First-principles data

Crystal & Space group & Case & Theory & Remark & Result \\
\hline
GeSi₂N₄ & P2₁/m & O at the N position (site 4 of 4), 1 out of 16 & DFT-PBE & doubtful: it includes the strain energy of another functional's geometry & substitution energy 0.50 eV \\
SnBa₂Ge₅ & Amm2 & - & DFT-PBE & doubtful: it includes the strain energy of another functional's geometry & formation energy -0.38 eV/atom \\